Computed values

1. clean tungsten (110) surface, reaction Hf(NMe2)4 → C8H23HfN4* + H* (by C-H scission; Hf(NMe2)4 = tetrakis(dimethylamido)hafnium) at a full inhibitor layer of ethanol (bound by EtOH → C2H5O* + ½ H2; 6.7 per nm²), at a gas pressure of 10 Pa, in a 1.48 nm² simulation cell: transition-state theory on rev-vdW-DF2//r2SCAN+rVV10 (remark: not checked against measurements; an unconfirmed saddle; the inhibitors move aside, over an unknown barrier; with estimated vibrations) activation energy for reaction out of the adsorbed state from the Arrhenius equation at 250 °C 2.17 eV, common logarithm of the forward reaction rate coefficient (per second, from the adsorbed state) at 250 °C -12.4, base-10 logarithm of the reactive sticking coefficient, 250 °C -26.7
2. amorphous SiO2 with 4.1 OH per nm², reaction O-H* + MoO2Br2 → O-MoO2Br* + HBr at a full inhibitor layer of (dimethylamino)trimethylsilane (bound by SiMe3(NMe2) + H* → SiC3H9* + C2H7N; 2.8 per nm²), 1.45 nm² cell, gas at 10 Pa: transition-state theory on HSE06-D3(BJ)//r2SCAN+rVV10 (remark: not checked against measurements; one patch of a glass that a learned potential made; the slab has a lower form; with estimated vibrations) activation energy for reaction out of the adsorbed state from the Arrhenius equation at 400 °C 1.27 eV, common logarithm of the forward reaction rate coefficient (per second, from the adsorbed state) at 400 °C 2.4, log10 of the reverse rate constant in s⁻¹ at 400 °C 5.9, base-10 logarithm of the reactive sticking coefficient, 400 °C -10.8
3. amorphous Al2O3 surface with an OH density of 7.2 nm⁻², reaction C2F3O2* + H2 → CF3COOH + H* at a full inhibitor layer of CF3COOH (bound by CF3COOH + OH* → C2O2F3* + H2O; 3.6 per nm²), at a gas pressure of 10 Pa, in a 1.11 nm² simulation cell: transition-state theory on ωB97M-V//r2SCAN+rVV10 (remark: r2SCAN+rVV10 missed its lab check on layers' densities and losses; one patch of a glass that a learned potential made; the slab has a lower form) activation energy for reaction out of the adsorbed state from the Arrhenius equation at 250 °C 2.04 eV, common logarithm of the forward reaction rate coefficient (per second, from the adsorbed state) at 250 °C -8.3, log10 of the reverse rate constant in s⁻¹ at 250 °C 6.3, −k_B d ln k_des/d(1/T) of the gaseous product at 250 °C 0.78 eV, log10(k_des/s⁻¹) of the gaseous product at 250 °C 9.6, base-10 logarithm of the reactive sticking coefficient, 250 °C -21.3
4. bare Ru(0001), reaction HfCp(NMe2)3 → C11H22HfN3* + H* (by C-H scission; HfCp(NMe2)3 = (cyclopentadienyl)tris(dimethylamido)hafnium), 1.01 nm² cell, gas at 10 Pa: transition-state theory on r2SCAN+rVV10 (remark: this method missed its lab check on sticking probabilities; crowded by its periodic images) activation energy for reaction out of the adsorbed state from the Arrhenius equation at 250 °C 0.30 eV, log₁₀ of the Arrhenius prefactor for the surface reaction starting from the adsorbed state, in s⁻¹, at 250 °C 13.1, common logarithm of the forward reaction rate coefficient (per second, from the adsorbed state) at 250 °C 10.2, log10 of the reverse rate constant in s⁻¹ at 250 °C 3.3, base-10 logarithm of the reactive sticking coefficient, 250 °C 0.0
5. amorphous TiO2 surface with an OH density of 4.1 nm⁻², reaction O-H* + MoO2Cl2 → O-MoO2Cl* + HCl at a full inhibitor layer of trimethoxy(propyl)silane (bound by Si(nPr)(OMe)3 + H* → SiC5H13O2* + CH4O; 2.0 per nm²), less one molecule per cell,, at a gas pressure of 10 Pa, in a 1.46 nm² simulation cell: transition-state theory on r2SCAN+rVV10 (remark: not checked against measurements; one patch of a glass that a learned potential made; with estimated vibrations) activation energy for reaction out of the adsorbed state from the Arrhenius equation at 400 °C 1.02 eV, log₁₀ of the Arrhenius prefactor for the surface reaction starting from the adsorbed state, in s⁻¹, at 400 °C 12.8, common logarithm of the forward reaction rate coefficient (per second, from the adsorbed state) at 400 °C 5.2, log10 of the reverse rate constant in s⁻¹ at 400 °C 10.2, −k_B d ln k_des/d(1/T) of the gaseous product at 400 °C 0.34 eV, log10 of the pre-exponential of the product desorption step in s⁻¹ at 400 °C 15.0
6. bare TiN(100) surface, reaction MoCl5 → MoCl4* + Cl* at a full inhibitor layer of hexanethiol (bound by HexSH → C6H13S* + ½ H2; 5.6 per nm²), less one molecule per cell,, at a gas pressure of 10 Pa, in a 1.78 nm² simulation cell: transition-state theory on r2SCAN+rVV10 (remark: not checked against measurements; from a constrained structure, not a true saddle; the adsorbed precursor is ionized, so this holds only at about one per cell; the inhibitors move aside, over an unknown barrier; the top may be a constrained point on the way into the layer; with estimated vibrations) activation energy for reaction out of the adsorbed state from the Arrhenius equation at 400 °C 0.36 eV, log₁₀ of the Arrhenius prefactor for the surface reaction starting from the adsorbed state, in s⁻¹, at 400 °C 12.2, common logarithm of the forward reaction rate coefficient (per second, from the adsorbed state) at 400 °C 9.5
7. β-Si3N4(0001) with 6.0 OH and 6.0 NH per nm², reaction Ru(chd)(CO)3 → Ru(chd)(CO)2* + CO (Ru(chd)(CO)3 = tricarbonyl(1,3-cyclohexadiene)ruthenium), 1.50 nm² cell, gas at 10 Pa: transition-state theory on HSE06-D3(BJ)//r2SCAN+rVV10 (remark: r2SCAN+rVV10 missed its lab check on sticking probabilities; the slab has a lower form) activation energy for reaction out of the adsorbed state from the Arrhenius equation at 250 °C 1.55 eV, common logarithm of the forward reaction rate coefficient (per second, from the adsorbed state) at 250 °C -1.7, log10 of the reverse rate constant in s⁻¹ at 250 °C 10.0, base-10 logarithm of the reactive sticking coefficient, 250 °C -14.2
8. amorphous HfO2 surface with an OH density of 6.7 nm⁻², reaction O-H* + EtI → O-C2H5* + HI (EtI = iodoethane), at a gas pressure of 10 Pa, in a 1.19 nm² simulation cell: transition-state theory on r2SCAN+rVV10 (remark: this method missed its lab check on sticking probabilities; one patch of a glass that a learned potential made; the saddle may be that of another motion) activation energy for reaction out of the adsorbed state from the Arrhenius equation at 250 °C 1.05 eV, log₁₀ of the Arrhenius prefactor for the surface reaction starting from the adsorbed state, in s⁻¹, at 250 °C 12.0, common logarithm of the forward reaction rate coefficient (per second, from the adsorbed state) at 250 °C 1.9, log10 of the reverse rate constant in s⁻¹ at 250 °C 7.6, base-10 logarithm of the reactive sticking coefficient, 250 °C -7.4
9. H-passivated Si(100)-2×1 with each dimer atom bonded to one H, reaction SiH3Me → SiH2Me* + H* (opening one of the surface's Si-Si bonds; SiH3Me = methylsilane), at a gas pressure of 10 Pa, in a 1.18 nm² simulation cell: transition-state theory on optB88-vdW//r2SCAN+rVV10 (remark: r2SCAN+rVV10 missed its lab check on sticking probabilities) activation energy for reaction out of the adsorbed state from the Arrhenius equation at 250 °C 2.14 eV, common logarithm of the forward reaction rate coefficient (per second, from the adsorbed state) at 250 °C -7.6, log10 of the reverse rate constant in s⁻¹ at 250 °C -7.4, base-10 logarithm of the reactive sticking coefficient, 250 °C -20.5
10. Cu2O(100) with 5.6 bridging OH per nm² (a model of copper's native oxide), reaction O-H* + HfCpCl3 → O-Hf(C5H5)Cl2* + HCl (HfCpCl3 = trichloro(cyclopentadienyl)hafnium), 1.43 nm² cell, gas at 10 Pa: transition-state theory on r2SCAN+rVV10 (remark: this method missed its lab check on sticking probabilities; includes a rearrangement of the surface) activation energy for reaction out of the adsorbed state from the Arrhenius equation at 250 °C 0.65 eV, log₁₀ of the Arrhenius prefactor for the surface reaction starting from the adsorbed state, in s⁻¹, at 250 °C 12.5, common logarithm of the forward reaction rate coefficient (per second, from the adsorbed state) at 250 °C 6.3
11. hydroxylated m-ZrO2(-111) with 4.5 bridging OH/nm², reaction O-H* + HfCp(NMe2)3 → O-Hf(C5H5)(NMe2)2* + HNMe2 (HfCp(NMe2)3 = (cyclopentadienyl)tris(dimethylamido)hafnium), at a gas pressure of 10 Pa, in a 1.33 nm² simulation cell: transition-state theory on ωB97M-V//r2SCAN+rVV10 (remark: r2SCAN+rVV10 missed its lab check on sticking probabilities; a lower, reacted state exists; includes a rearrangement of the surface) activation energy for reaction out of the adsorbed state from the Arrhenius equation at 250 °C 0.12 eV, common logarithm of the forward reaction rate coefficient (per second, from the adsorbed state) at 250 °C 12.0
12. clean copper (111) surface, reaction Ru(tmm)(CO)3 → Ru(CO)3* + tmm* (Ru(tmm)(CO)3 = tricarbonyl(trimethylenemethane)ruthenium) at a full inhibitor layer of 2,2,6,6-tetramethyl-3,5-heptanedione (enol) (bound by Hthd → C11H19O2* + ½ H2; 1.3 per nm²), at a gas pressure of 10 Pa, in a 1.48 nm² simulation cell: transition-state theory on rev-vdW-DF2//r2SCAN+rVV10 (remark: not checked against measurements; from a constrained structure, not a true saddle; the inhibitors move aside, over an unknown barrier; the top may be a constrained point on the way into the layer; with estimated vibrations) activation energy for reaction out of the adsorbed state from the Arrhenius equation at 250 °C 0.98 eV, common logarithm of the forward reaction rate coefficient (per second, from the adsorbed state) at 250 °C 3.6, log10 of the reverse rate constant in s⁻¹ at 250 °C -1.8, base-10 logarithm of the reactive sticking coefficient, 250 °C -13.0
13. clean molybdenum (110) surface, reaction [C6H5N]H* + InMe3 → [C6H5N]InMe2* + CH4 (InMe3 = trimethylindium) at a full inhibitor layer of aniline (bound by aniline → C6H6N* + ½ H2; 2.6 per nm²), at a gas pressure of 10 Pa, in a 1.54 nm² simulation cell: transition-state theory on r2SCAN+rVV10 (remark: not checked against measurements; with estimated vibrations) activation energy for reaction out of the adsorbed state from the Arrhenius equation at 250 °C 1.28 eV, log₁₀ of the Arrhenius prefactor for the surface reaction starting from the adsorbed state, in s⁻¹, at 250 °C 10.8, common logarithm of the forward reaction rate coefficient (per second, from the adsorbed state) at 250 °C -1.6, log10 of the reverse rate constant in s⁻¹ at 250 °C -2.3, base-10 logarithm of the reactive sticking coefficient, 250 °C -11.2
14. amorphous MoO3 with 4.1 OH per nm² (a model of molybdenum's native oxide), reaction [C2H5O]* + Hf(NMe2)4 → NMe2* + [C2H5O]Hf(NMe2)3 (Hf(NMe2)4 = tetrakis(dimethylamido)hafnium) at a full inhibitor layer of ethanol (bound by EtOH + OH* → C2H5O* + H2O; 3.4 per nm²), 1.46 nm² cell, gas at 10 Pa: transition-state theory on rev-vdW-DF2//r2SCAN+rVV10 (remark: not checked against measurements; from a constrained structure, not a true saddle; one patch of a glass that a learned potential made; with estimated vibrations) activation energy for reaction out of the adsorbed state from the Arrhenius equation at 250 °C 0.09 eV, common logarithm of the forward reaction rate coefficient (per second, from the adsorbed state) at 250 °C 12.2, log10 of the reverse rate constant in s⁻¹ at 250 °C 8.6, base-10 logarithm of the reactive sticking coefficient, 250 °C 0.0